First-principles data

With DFT (PBEsol), we obtain for a single Ti adatom on Si(111), with one CH3 on each top Si atom (prior to any reaction with the substrate) (remark: the same calculation in r2SCAN+rVV10 missed its lab check; an atom lies within the surface) a binding energy against the free atom (positive if bound) of 3.33 eV. Calculations on a single Co adatom on monolayer h-BN (prior to any reaction with the substrate) with rev-vdW-DF2 (remark: the same calculation in r2SCAN+rVV10 missed its lab check) yield a binding energy against the free atom (positive if bound) of 0.56 eV. With DFT (PBEsol), we obtain for a lone In adatom on the Ru(0001)-(1×1)-H surface with H at the fcc sites (prior to any reaction with the substrate) (remark: the same calculation in r2SCAN+rVV10 missed its lab check) a binding energy against the free atom (positive if bound) of 2.56 eV. With DFT (PBEsol), we obtain for a single indium adatom on the (111) surface of TiN with a full monolayer of oxygen where the next nitrogen layer would be (prior to any reaction with the substrate) (remark: the same calculation in r2SCAN+rVV10 missed its lab check; an idealized termination) a binding energy against the free atom (positive if bound) of 2.73 eV. Calculations on a single Cu adatom on bare α-Al2O3(0001) (unreacted with the surface) with r2SCAN+rVV10 (remark: this method missed its lab check) yield a binding energy against the free atom (positive if bound) of 1.41 eV. Calculations on an isolated Au adatom on clean β-Mo₂N(001) (prior to any reaction with the substrate) with r2SCAN+rVV10 (remark: this method missed its lab check; the slab's magnetism may be an artefact) yield a binding energy against the free atom (positive if bound) of 3.98 eV. Calculations on an isolated Ir adatom on H-terminated Ge(100)-(2×1) (one H per dimer atom) (surface reaction allowed) with DFT (PBEsol) (remark: the same calculation in r2SCAN+rVV10 missed its lab check; it reacts with the surface, and a lower structure may well be missing) yield a binding energy against the free atom (positive if bound) of 6.22 eV. Calculations on a single Co adatom on α-cristobalite SiO2(101) with 4.9 F per nm² (prior to any reaction with the substrate) with HSE06+D3(BJ)//r2SCAN+rVV10 (remark: the same calculation in r2SCAN+rVV10 missed its lab check) yield a binding energy against the free atom (positive if bound) of 0.08 eV.